HSE06 with spin-orbit coupling run on orthorhombic CdGa2Sb2Te [Imm2] finished: calculated band gap = 0.65 eV